At the LDA level, Si (space group Cmcm) shows a maximum zone-centre vibrational frequency of the computational cell of 514.5 1/cm.

At the MACE-MPA-0 (machine-learned potential) level, Cu₆Te₂SSe₃ (space group P3m1) shows a maximum zone-centre vibrational frequency of the computational cell of 279.0 1/cm.